crystal	symmetry	method	average volume per atom [Å^3/atom]
Ta3CAs	Cmcm	DFT-r2SCAN	14.7
KMoF4	C2/c	DFT-HSE06	16.7